{"formula": "Sc₃Zr₂Ga₃", "sg": "#193", "xc": "DFT (r2SCAN)", "magnetic moment [μB/atom]": 0.0}
{"formula": "ZrTi₂Ga₄", "sg": "#139", "xc": "DFT (r2SCAN)", "magnetic moment [μB/atom]": 0.0}
{"formula": "Ba₂Mn₂As₂O", "sg": "#12", "xc": "DFT (r2SCAN)", "magnetic moment [μB/atom]": 0.0}
{"formula": "IrInSn", "sg": "#216", "xc": "DFT (r2SCAN)", "magnetic moment [μB/atom]": 0.0}
{"formula": "Fe₂Co₅Al", "sg": "#139", "xc": "DFT (r2SCAN)", "magnetic moment [μB/atom]": 1.8}
{"formula": "K₂SiP₂", "sg": "#72", "xc": "DFT (r2SCAN)", "magnetic moment [μB/atom]": 0.0}
{"formula": "SrLaScO₄", "sg": "#12", "xc": "DFT (r2SCAN)", "magnetic moment [μB/atom]": 0.0}
{"formula": "Tl₂Cu₂SnS₄", "sg": "#72", "xc": "DFT (PBE)", "magnetic moment [μB/atom]": 0.0}
{"formula": "K₂RuBr₆", "sg": "#139", "xc": "r2SCAN+rVV10", "magnetic moment [μB/atom]": 0.0}
{"formula": "TaHS₂", "sg": "#8", "xc": "r2SCAN+D3", "magnetic moment [μB/atom]": 0.0}
{"formula": "LaAl₂", "sg": "#191", "xc": "DFT (PBEsol)", "magnetic moment [μB/atom]": 0.0}
{"formula": "Y₂Rh₃Si", "sg": "#166", "xc": "DFT (r2SCAN)", "magnetic moment [μB/atom]": 0.0}